Simulation summary

Calculations on V_Mo (q = 0) (site 1 of 2) in Mo₂Ru₃Co₃ in P6̄m2, #187 (vs. pure elements, 24 atoms/cell) with r2SCAN (remark: doubtful: the cells may be in different spin or electronic states, so their differences needn't come from the stated change) yield a formation enthalpy of 2.3 eV.

With HISS, we obtain for Se_Te in CdZn₃S₂Te₂ in P4̄m2, #115 (site fraction 1/8) a calculated largest spacing between adjacent energy levels near the Fermi level of 2.159 eV and a calculated highest occupied to lowest unoccupied eigenvalue gap of 2.159 eV.